DFT results

According to r2SCAN meta-GGA, BeZn2SrO4 in I-42m, #121 has an enthalpy of formation of -2.22 eV per atom.
According to r2SCAN meta-GGA, W4Hf9S in P63/mmc, #194 has an enthalpy of formation of -0.31 eV per atom.